PBEsol on HSE06 geometries predicts that a scandium atom occupying a hafnium lattice site in hafnium silicate (HfSiO4) (I41/amd) (defect charge 0, electron spin 1/2, point symmetry ~C1) (remark: a lower, rearranged state exists) has a net unpaired spin on all hafnium atoms combined of -0.02 electrons, a net unpaired spin on all oxygen atoms combined of 1.03 electrons, a net unpaired spin on all scandium atoms combined of 0.00 electrons and a net unpaired spin on all silicon atoms combined of -0.01 electrons. r2SCAN gives Si on Ga's site next to a vacancy of Ga in zinc-blende GaP (F-43m) (charge -2, Cs symmetry, local vibrational mode: the 4th highest of 4, mostly of atoms other than the defect's Si, in a phonon gap) a fraction of the mode's kinetic energy on a P atom 2.23 Å from the defect's Si atom of 0.23, a fractional contribution of a nearby phosphorus atom to the kinetic energy of the mode (greater of 2 such contributions) of 0.14, a fraction of the mode's kinetic energy on a nearby P atom (smaller contribution of 2 such atoms) of 0.07, a kinetic energy distribution (KED) fraction for one gallium atom in the vicinity of the defect of 0.06, a squared amplitude of the normalised mass-weighted eigenvector on a P atom 2.31 Å from the defect Si, larger of 2 such values of 0.03 and a squared amplitude of the normalised mass-weighted eigenvector on a P atom 2.31 Å from the defect Si, smaller of 2 such values of 0.03. r2SCAN+rVV10 predicts that the removal of one surface atom as Nb(g) on bare NbN(100) (0.78 nm² cell) (remark: not checked against measurements; an upper bound) has an E_rem, lowest value among the sites found, any ligands sourced from the surface of 8.64 eV. HISS gives interstitial silver near the interface between amorphous HfO2 and the underlying amorphous InGaZn4O7 (depth 3.7 Å in amorphous InGaZn4O7 measured from interface 2, bonds to 4 O in the +5 charge state and to 3 O and 3 Zn in the +1 state) (remark: one site in one model; a metastable level in HSE06; includes a wider rearrangement of the stack; the defect moves or rebonds away from this site; its depth differs with its charge) a (+4/+1) charge transition level above the a-InGaZn4O7 VBM of 1.39 eV. r2SCAN predicts that a Ga atom (with a share of the trapped electrons; neighbours O at 1.85, 1.91 and 1.98 Å; nearest metal Ga at 2.44 Å; 4.99 Å from the defect) at interstitial H (charge -1; as a hydroxyl; nearest metals Ga at 2.6 Å, Ga at 2.6 Å, Ga at 2.7 Å, Ga at 2.8 Å and Ga at 3.0 Å) in a-InGaO (In:Ga = 1:5) (remark: such values missed their lab check; a learned potential made the glass; metals trap two of the electrons, and in HSE06 such forms are almost never as stable as charge +1; includes a lasting rearrangement of the glass) has a nuclear quadrupole coupling constant C_Q of ⁷¹Ga of -30.5 MHz and a quadrupole asymmetry parameter η of 0.65. TASK on r2SCAN geometries gives the F-43m GaAs host with manganese incorporated at 3.12% of the gallium lattice positions (6.9×10²⁰ cm⁻³) (ordered neutral dopants, r2SCAN lattice parameters of the pristine host, site symmetry -43m, spin-orbit coupling neglected) (remark: not checked against measurements) a majority-spin VB edge shift (doped − undoped), lowest split level of -0.622 eV, a spectral weight of the lowest level of the split valence band edge (majority spin) of 14 %, an energy of the second-lowest majority-spin VBM-derived level relative to the undoped VBM of 0.230 eV and a spectral weight of the second-lowest-energy component of the split valence band maximum in the majority-spin channel of 84 %. HSE06 gives vanadium (V, which isn't a vacancy) on Si's site next to interstitial H in 4H-SiC (P63mc) (4H polytype, charge 0, spin 1, on the quasi-cubic site of Si, about Cs symmetry, nucleus: V with 1 H at 1.74 Å and 5 C at 1.97 to 2.54 Å, part of the defect and with the most spin) a Voronoi spin population of the atom of 1.780 electrons, a PAW-sphere s spin population of the atom of 0.014 electrons, a p-orbital spin population in the atom's PAW sphere of 0.005 electrons and a d-orbital spin population in the atom's PAW sphere of 1.762 electrons. LAK on r2SCAN geometries predicts that a Ga atom (bonded to 4 O at 1.84 to 1.91 Å) in a-GaZnO (Ga:Zn = 1:2) (quenched sample no. 5, free of defects) (remark: such values missed their lab check; a learned potential made the glass; the sign means little, as η is near 1) has a nuclear quadrupole coupling constant C_Q of ⁷¹Ga of 15.2 MHz. HSE06-D3(BJ)//r2SCAN+rVV10 gives the etch step (*Ge)2(*GeH)Ge(OH) + HF(g) + H2O(g) → (*Ge)(*GeH)GeF(OH) + *GeH + H2O(g) (HF breaking the Ge-Ge back bond, with H2O as the proton's relay) on slab of Ge(100)-(2×1) with one OH and one H bonded to every dimer, OH lining one side of the row and H the other (Ge centre, initial d(Ge–O) = 1.80 Å, d(Ge–Ge) = 2.44, 2.45, 2.52 Å, breaking the bond initially 2.44 Å long, 1.28 nm² cell) (remark: its k-points omit Γ, so the gap may be too wide) a lowest unoccupied energy level of the slab relative to vacuum after the reaction step and removal of any gaseous product of -3.88 eV. r2SCAN gives F trapped at a vacancy of Ni in nickel disilicide (NiSi2) (Fm-3m) (F coordinated to 2 Si, one Si atom shifted from its own site onto the Ni sublattice) (remark: rough, from a coarse k-mesh) a relaxation volume ΔV_rel of 9.9 Å3. r2SCAN gives interstitial H near the interface of pseudomorphic Al0.25Ga0.75As on GaAs(001) (0.1 Å into the GaAs from interface 1, bonded to 1 As + 1 Ga at charge +1, bonded to 1 Ga at charge -1) (remark: one site in one model; one charge is only metastable; the same calculation in HSE06 missed its lab check) a +1/0 CTL relative to the GaAs VBM of 0.93 eV. HSE06 ΔSCF predicts that a Si atom (bonded to 1 H at 1.48 Å, 2 Si at 2.34 to 2.36 Å and 1 Ge at 2.39 Å; bonded to the added H; 1.5 Å into the Si0.75Ge0.25 from the Si0.75Ge0.25/SiO2 interface at the channel's upper face) at a Si vacancy with added 3 H (charge 0; spin moment 1 μB; 2.9 Å into the Si0.75Ge0.25 from the Si0.75Ge0.25/SiO2 interface at the channel's upper face) in a stack of HfO2/SiO2 dielectric stack on the (001) surface of Si0.75Ge0.25 constrained in plane to the Si lattice constant (remark: atoms' shifts narrowly missed their lab check; one small model of the interface; the alloy is an ordered stand-in; the mean of any spin-split line; the frozen core made Si's shifts 12% too large in test molecules) has a Si 2p BE shift vs. the same atom without the defect of -0.07 eV.